First-principles data

formula, space group, system, theory, lowest optical phonon frequency at Γ (imaginary shown as negative) [1/cm]
ordered Hf0.5Zr0.5GeO4, C222, -, SevenNet-l3i5 (machine-learned potential), 75.56
LaYAl2O6, P4/mmm, -, MACE-MPA-0+D3(BJ) (machine-learned potential), -162.9
Be2YN2Cl, P-6m2, -, SevenNet-l3i5+D3(BJ) (machine-learned potential), 45.87
MnFe, P4/mmm, +1.6% uniaxial strain along [001], MEAM (force field), 132.4
Sr2TiNbSe6, P4/mmm, -, PW91, -34.52
antiperovskite Fe3ZnN, -, -, GGA-PBE, 175.7
PtLiSi, F-43m, -, DFT-LDA, 267.5
CoNi4Si10, R-3m, -, MACE-MPA-0 (machine-learned potential), 58.31
ordered In0.5Al0.5Sb, P3m1, uniaxially strained by +0.75% along [11-20], PET-MAD-S 1.6 (machine-learned potential), 40.94
AlBN2, P3m1, uniaxially strained by +1.2% along [0001], CHGNet 0.3.0 (machine-learned potential), 147.0
ScYAlN3, I4mm, -, SevenNet-0 (machine-learned potential), -240.1
2H-GaSb, -, -, PET-OMAD-S+D3(BJ) (machine-learned potential), 36.46